DFT results

Task: estimate the GLLB-SC result for Y₂AlBN₄ (space group Cm, monoclinic).
Answer: hole mass (harmonic mean over directions) 1.873 m_e

Q: What does PET-OMat-S (machine-learned potential) give for Ti2PN (space group P4/mmm)?
A: The bulk modulus is 182 GPa.

Task: estimate the r²SCAN result for NaCl-type RbBr (ε_biax = +1% in the (001) plane).
Answer: mean electron mass 0.37 m_e

Q: What does GGA-PBE give for Si₂CGe (space group Pmm2, orthorhombic)?
A: The lattice constant a is 3.455 Å, the lattice constant b is 3.582 Å, the lattice constant c is 5.113 Å, the density is 3.696 g/cm³ and the mean distance to the nearest neighbour is 2.097 Å.

Task: estimate the PBE+D3 result for MgHg₂ZnS₄ (space group P3m1, trigonal) (remark: doubtful: it includes the strain energy of another functional's geometry).
Answer: energy of formation -0.86 eV/atom

Task: estimate the BLYP result for cubic antiperovskite Ni₃ZnN.
Answer: energy of formation -0.21 eV/atom

Q: What does GGA-PBEsol give for NbMnC (space group Pnc2, orthorhombic) (uniaxially strained by +3.6% along [001])?
A: The density of states within about 0.4 eV of the Fermi level is 0.648 states/eV per atom, the spin polarisation near the Fermi level is 16.60 %, the largest spin moment on one atom is 1.706 μB, the energy relative to the unstrained cell is 10.21 meV/atom and the uniaxial stress, positive in tension is 8.307 GPa.

Task: estimate the GGA-PBEsol result for Co₂NiSi₆ (space group Immm, orthorhombic) (pressure: 8 GPa).
Answer: volume 12.2 Å³/atom